compound & space group & case & functional & remark & result \\
\hline
(2×1) Si(001) with H termination everywhere else & - & band of the Si-Si stretch of SiH3 bonded to Si (mixed with the motion of the slab's own bonds; one mode per cell) at the reacting site after the step Si2H6(g) → SiH3* + SiH3* (at the two atoms of one dimer (bare Si and bare Ge)), in-plane cell area of 2.4 nm² & r2SCAN+rVV10 & the product may have lower forms & mean length of the stretching bonds 2.347 Å; Cartesian force constant between the bond's two atoms (along the bond) 8.8 eV/Å²; share of the named motion in the band 72 % \\
Ru(0001)-(2×2) with 0.25 ML of O in hcp sites & - & C atom (bonded to 3 H and Si; one of 2 alike) of intact adsorbed SiMe2(NMe2)2, coverage 0.99 × 10¹⁴ cm⁻² & r2SCAN ΔSCF on r2SCAN+rVV10 geometries & not checked against measurements; the hole is probably overscreened in this small cell; a charge-transfer final state, so the main line may lie higher & core-level C 1s binding-energy shift (relative to C bonded to 3 H and Si in gaseous SiMe2(NMe2)2, after adding the adsorbate-free surface's work function) 0.60 eV; final-state (screening) part of the C 1s shift (relative to C bonded to 3 H and Si in gaseous SiMe2(NMe2)2, after adding the adsorbate-free surface's work function) -0.90 eV \\
orthorhombic GeSe & - & S substitutional on Se & HSE06 & - & only stable charge 0.00 e \\
isolated system of one neutral titanium atom and one neutral osmium atom & - & lowest-energy state found, classical scattering from the repulsive branch, Os incident on Ti at rest, as a function of laboratory energy & scalar-relativistic r2SCAN & not checked against measurements & nuclear stopping cross section (at 497 eV) 620 eV Å²; nuclear stopping cross section (at 1492 eV) 1240 eV Å²; nuclear stopping cross section (at 4974 eV) 2410 eV Å²; nuclear stopping cross section (at 14922 eV) 3910 eV Å² \\
CuAl$_2$ & I4/mcm, no. 140 & freestanding (101) thin film (t = 1.87 nm), [010] transport at 300 K, 30 atomic layers, two Al-terminated surfaces with an as-cut outer Al–Cu interlayer distance of 0.34 Å & r2SCAN & not checked against measurements & ballistic conductance per width 14.1 G₀/nm; ballistic conductance per cross-sectional area 0.582 ×10¹⁵ S/m²; ratio to the bulk's ballistic conductance per area 0.627; ratio to the bulk's conductivity (at the same constant relaxation time) 0.393 \\
gas-phase silyl group transfer between MoO$_2$Br$_2$ and SiH$_4$ producing MoO$_2$(SiH$_3$)Br and HBr & - & - & ωB97M-V//ωB97X-D3(BJ) & not checked against measurements & activation enthalpy at 298 K (from separated reactants, singlet path) 163.8 kJ/mol \\
pristine W(110) & - & tetrakis(dimethylamido)hafnium adsorbed on a full inhibitor layer of 1-hexyne (bound by BuCCH → C6H9* + ½ H2; 5.4 per nm²), A = 1.48 nm² per cell & optB88-vdW//r2SCAN+rVV10 & not checked against measurements & molecular adsorption energy (negative if bound) -0.85 eV \\
NH$_2$/NH-terminated amorphous Si$_3$N$_4$ (4.3 NH$_2$/nm², 4.3 NH/nm²) & - & reaction [C2H3O2]* + Ru(dmpd)2 → dmpd* + [C2H3O2]Ru(dmpd) (Ru(dmpd)2 = bis(2,4-dimethylpentadienyl)ruthenium) at a full inhibitor layer of acetic acid (bound by AcOH + NH2* → C2H3O2* + NH3; 4.3 per nm²), A = 1.16 nm² per cell & optB88-vdW//r2SCAN+rVV10 & not checked against measurements; from a constrained structure, not a true saddle; its edge-sharing tetrahedra may be unusually reactive; one patch of a glass that a learned potential made; the slab has a lower form & transition-state energy (relative to the separated reactants) 4.55 eV; activation barrier (from the adsorbed state) 5.58 eV \\
wurtzite GaN & P63mc & B on Ga's site next to a vacancy of N, charge +1, atom: B with 3 N at 1.53 Å, part of the defect & r2SCAN ΔSCF & such values missed their lab check, which had only other elements & core-level B 1s binding-energy shift (relative to B on Ga's site at charge 0) 0.37 eV; initial-state part of the B 1s shift (relative to B on Ga's site at charge 0) 0.34 eV; final-state (screening) part of the B 1s shift (relative to B on Ga's site at charge 0) 0.03 eV \\
O$_2$ adsorbed on Rh(111) already carrying 3.0 CH$_2$CHCH$_2$ adsorbates per square nanometre & - & in-plane cell area 1.01 nm² & rev-vdW-DF2 & - & shortest bond from adsorbate O to surface Rh 1.98 Å; O-O bond length within the adsorbate 1.46 Å \\
gas-phase ion-pair formation e⁻ + BMe(OtBu) → BMe⁺ + OtBu⁻ + e⁻ & - & - & CCSD(T)//ωB97X-D3(BJ) & not checked against measurements & thermochemical threshold energy at 0 K 11.65 eV \\
anatase phase of TiO$_2$ & - & (112) epilayer, biaxial strain -2%, SG C2/c, parent anatase axes, a ≤ b & PBEsol & the same calculation in PBEsol on the r2SCAN+rVV10 structure missed its lab check & optical permittivity along a 6.87; optical permittivity along b 6.87; optical permittivity along c 6.26 \\
*CH$_2$OH → *CHOH + *H on RuAl(100) (Al-terminated) & - & - & harmonic transition-state theory on RPBE//rev-vdW-DF2 & - & log10 of the forward rate constant in s⁻¹ (200 °C) -7.0; log10 of the forward rate constant in s⁻¹ (300 °C) -3.5; log10 of the forward rate constant in s⁻¹ (400 °C) -1.0; log10 of the backward rate constant in s⁻¹ (300 °C, per site at unit coverages) 6.5 \\
amorphous SiO$_2$ with 4.1 OH/nm² & - & reaction [C2H5O]* + MoO2Cl2 → Cl* + [C2H5O]MoO2Cl at a full inhibitor layer of ethanol (bound by EtOH + OH* → C2H5O* + H2O; 3.4 per nm²), less one molecule per cell,, 10 Pa gas pressure, 1.45 nm² cell & transition-state theory on ωB97M-V//r2SCAN+rVV10 & not checked against measurements; one patch of a glass that a learned potential made; the slab has a lower form; with estimated vibrations & log10 of the rate constant of the reaction from the adsorbed state in s⁻¹ (400 °C) 4.4 \\
atomic P adsorbed on Ni-terminated δ-Ni2Si(100) (axes b < a < c) & - & - & RPBE//rev-vdW-DF2 & the same calculation in rev-vdW-DF2 missed its lab check; the surface itself rearranges & formation energy (against PH3(g) and H2(g)) -1.14 eV \\
LuOs$_3$B$_2$ & P6/mmm, no. 191 & after r2SCAN structural relaxation & r2SCAN & - & ballistic conductance per area (across the (0001) plane) 0.708 ×10¹⁵ S/m²; ballistic conductance per area (across the (10-10) plane) 0.540 ×10¹⁵ S/m²; ballistic conductance per area (across the (11-20) plane) 0.540 ×10¹⁵ S/m²; ballistic conductance per area (across the (10-11) plane) 0.669 ×10¹⁵ S/m² \\
gaseous PBr & - & name: phosphorus monobromide & r2SCAN-D4//ωB97X-D3(BJ) & not checked against measurements & vertical ionization energy 9.18 eV; adiabatic ionization energy 9.09 eV; vertical electron affinity 1.04 eV; adiabatic electron affinity 1.18 eV; anion vertical detachment energy 1.28 eV \\
w-AlN with a 180° domain wall on (31$\bar{4}$0) & - & IDB*-type boundary kinked every 3½ cells, advancing by displacement of its kinks, biaxially strained by +4% in the plane normal to the polar axis & r2SCAN+rVV10 & - & mean bond length of Al (inside a domain) 1.927 Å; mean bond length of Al (at the wall) 1.925 Å; mean bond length of Al (at the moving wall's transition state) 1.930 Å \\
surface dissociation step AlH$_2$(CH$_3$)* + * → AlH(CH$_3$)* + H* on Al/Ir-terminated IrAl(110) & - & - & harmonic transition-state theory on rev-vdW-DF2 & this method missed its lab check on barriers & log10 of the reaction probability per collision from the gas (300 °C) 0.0 \\
a-InZnO (In:Zn = 1:3) & - & In atom (bonded to 5 O at 2.10 to 2.18 Å), non-defective cell, melt-quench realization 3 & r2SCAN with semicore states & such values missed their lab check, which had only other elements; a learned potential made the glass & quadrupole coupling C_Q of ¹¹⁵In 234 MHz \\
gaseous SiH3(dmae) & - & name: (2-dimethylaminoethoxy)silane & ωB97M-V without VV10//ωB97X-D3(BJ) & - & dipole moment 3.50 D \\
Cu & Fm$\bar{3}$m, no. 225 & Pd solute–vacancy exchange jump into a neighboring Cu site, jump distance 2.53 Å, fractional displacement (0, 0.5, 0.5) & LAK + a wind-force scattering model & the same calculation in r2SCAN missed its lab check & electron-wind coefficient K, the wind's effective charge times the resistivity (negative if pushed along the electron flow) (current along the jump) -108 μΩ cm \\
product complex of the gas-phase reaction CoCp(CO)2 + SiCl(OSiH3)3 → CoCl(CO)2 + Si(OSiH3)3(cyclo[CHCHCHCHCH]) & - & singlet; second reactant: a molecular model of a chloride; surface modeled: silica & PW6B95-D3(BJ)//ωB97X-D3(BJ) & not checked against measurements & enthalpy at 298 K relative to the separated reactants 106.2 kJ/mol \\
Lu$_2$Ir$_3$Si$_5$ & Ibam, no. 72 & structure optimized with r2SCAN, axes chosen so that b > a > c & HSE06 + Boltzmann transport with a constant mean free path & not checked against measurements & transverse orbital magnetoresistance Δρ/ρ (averaged over three axes, with field times mean free path at 100 T nm) 4.1 %; transverse orbital magnetoresistance Δρ/ρ (averaged over three axes, with field times mean free path at 1000 T nm) 82 %; longitudinal orbital magnetoresistance Δρ/ρ (averaged over three axes, with field times mean free path at 100 T nm) 2.0 %; longitudinal orbital magnetoresistance Δρ/ρ (averaged over three axes, with field times mean free path at 1000 T nm) 25 % \\